Computed values

LiBaP (P-6m2), (11-20) surface, 8.7 Å film; r²SCAN; ionisation energy 2.7 eV
InGaSTe (R3m), sheet, 1 layer; optB88-vdW (remark: doubtful); ionisation energy 6.3 eV
rubidium gold sulfide RbAuS2 (P4/mbm), (1 0 1) facet, d_slab = 14.5 Å; mTASK; ionisation energy 4.2 eV
potassium indium bromide K3InBr4 (I4/mmm), (1 0 0) facet, d_slab = 16.3 Å; LDA; ionisation energy 5.0 eV
InCrS3, sheet; vdW-DF2; ionisation energy 6.4 eV
MgZn2SSe2 (P3m1), (11-20) facet, d_slab = 8.0 Å; PBEsol; ionisation energy 5.9 eV
scheelite lutetium orthophosphate, (0 0 1) facet, d_slab = 13.7 Å; HLE16; ionisation energy 9.0 eV
lanthanum gold sulfide La3AuS6 (P-1), (1 1 0) facet, d_slab = 10.7 Å; r²SCAN (remark: doubtful: the cells may differ in a second way, such as a distortion that only some of them made, so their differences needn't come from the stated change); ionisation energy 5.5 eV
NbS3-I (P-1), sheet, 2 layers; r²SCAN+D3(BJ); ionisation energy 5.0 eV
Cd3S2Se (Cc), (010) surface, 7.3 Å film; HSEsol; ionisation energy 6.5 eV
ordered Cd0.75Hg0.25Te (P3m1), (11-20) facet, d_slab = 9.2 Å; LDA; ionisation energy 5.5 eV
ordered Zr0.5Ti0.5I2, isolated sheet; PBEsol; ionisation energy 4.1 eV